DFT results

Calculations on Li3Mn2US6 (space group C2/m) with r2SCAN yield a volume of 18.1 Å3/atom. Calculations on Pt3CuBe2 (space group P4/mmm) with r2SCAN yield a volume of 12.0 Å3/atom. Calculations on MnPt15Cu4 (space group P4/mmm) with r2SCAN yield a volume of 14.5 Å3/atom. With r2SCAN+U, we obtain for Cd2CoNpO6 (space group P21/c) a volume of 12.3 Å3/atom. Calculations on Sc3Au4Al7 (space group C2/m) with r2SCAN yield a volume of 17.7 Å3/atom. Calculations on Ca2UO5 (space group P21/c) with r2SCAN yield a volume of 14.6 Å3/atom. With r2SCAN+rVV10, we obtain for CsRb3K4I8 (space group R-3m) a volume of 46.7 Å3/atom. Calculations on Ba2SrNpO6 (space group P21/c) with r2SCAN+U yield a volume of 17.2 Å3/atom.